Calculations on the CaTaGe (101) surface (P4/nmm) (14.3 Å thick film) with PET-OMat-S (machine-learned potential) yield a γ_surf of 1.45 J m-2.

With TM, we obtain for the BaZnIn (010) surface (C2/m) (10.0 Å thick film) (remark: doubtful: it includes the strain energy of another functional's geometry) a γ_surf of 0.75 J m-2.

With PET-OMat-S (machine-learned potential), we obtain for the Y₆AuAg₅ (001) surface (P2/m) (22.8 Å thick film) a γ_surf of 0.86 J m-2.

Calculations on the (010) surface of CaLa2Zn (Immm) (10.8 Å film) with PET-OMat-S (machine-learned potential) yield a γ_surf of 0.45 J m-2.

Calculations on the PtAu₂ (101̄1) surface (P3̄m1) (11.6 Å thick film) with EAM (force field) yield a γ_surf of 0.86 J m-2.

Calculations on the IrCo₂Pt (112̄0) surface (R3̄m) (7.9 Å thick film) with DFT (PBEsol) yield a γ_surf of 2.70 J m-2.

With mBEEF, we obtain for the Ti₃GaC (100) surface (P4/mbm) (11.6 Å thick film) (remark: doubtful: it includes the strain energy of another functional's geometry) a γ_surf of 2.28 J m-2.

Calculations on the MgZnSSe (101̄0) surface (P6₃mc) (6.9 Å thick film) with SevenNet-0 (machine-learned potential) yield a γ_surf of 0.43 J m-2.

Calculations on the (010) surface of MoInO4 (Cmmm) (13.6 Å film) with rVV10 (remark: doubtful: it includes the strain energy of another functional's geometry) yield a γ_surf of 0.82 J m-2.

Calculations on the WCr (001) surface (Imma) (8.5 Å thick film) with HISS+SOC (remark: doubtful: it includes the strain energy of another functional's geometry) yield a γ_surf of 3.91 J m-2.

Calculations on the CaTiF₆ (100) surface (C2/m) (12.3 Å thick film) with DFT-LDA (remark: doubtful: it includes the strain energy of another functional's geometry) yield a γ_surf of 0.36 J m-2.

Calculations on the Y₂ZrN₃ (101̄0) surface (P3̄m1) (5.8 Å thick film) with PET-OMat-S (machine-learned potential) yield a γ_surf of 1.88 J m-2.

With mBEEF, we obtain for the TaW (100) surface (P1̄) (10.5 Å thick film) (remark: doubtful: it includes the strain energy of another functional's geometry) a γ_surf of 3.25 J m-2.

Calculations on the ScPdNiGa (110) surface (F4̄3m) (4.3 Å thick film) with r²SCAN-L (remark: doubtful: it includes the strain energy of another functional's geometry) yield a γ_surf of 1.16 J m-2.

With DFT (r2SCAN), we obtain for the FeTa₂O₆ (010) surface (C2/m) (5.6 Å thick film) a γ_surf of 1.13 J m-2.

Calculations on the (110) surface of Ti2MoNi (P4/mmm) (6.6 Å film) with SevenNet-l3i5 (machine-learned potential) yield a γ_surf of 1.75 J m-2.

With DFT (PBEsol), we obtain for the (001) surface of ErAgTe2 (P-421m) (9.4 Å film) a γ_surf of 0.35 J m-2.

Calculations on the CrNi₅ (110) surface (P4/mmm) (6.9 Å thick film) with optB86b-vdW (remark: doubtful: it includes the strain energy of another functional's geometry) yield a γ_surf of 2.78 J m-2.

With DFT (r2SCAN), we obtain for the TiAg₂ (101̄1) surface (P6/mmm) (8.9 Å thick film) a γ_surf of 1.38 J m-2.

Calculations on the (110) surface of MgW4Ir5 (P4/mmm) (5.9 Å film) with PET-OMAD-S (machine-learned potential) yield a γ_surf of 3.23 J m-2.

With MACE-MPA-0 (machine-learned potential), we obtain for the InGa₂Sb₃ (010) surface (Cmc2₁) (11.4 Å thick film) a γ_surf of 0.35 J m-2.

With DFT (PBEsol), we obtain for the V₃W (110) surface (Fm3̄m) (10.6 Å thick film) a γ_surf of 2.90 J m-2.

With PET-OMAD-S (machine-learned potential), we obtain for the Ba₃Sr₂Ca (100) surface (Cmmm) (9.9 Å thick film) a γ_surf of 0.25 J m-2.

With hybrid DFT (HSE06), we obtain for the (100) surface of TaNb2Si2 (P4/mbm) (10.0 Å film) (remark: doubtful: it includes the strain energy of another functional's geometry) a γ_surf of 2.71 J m-2.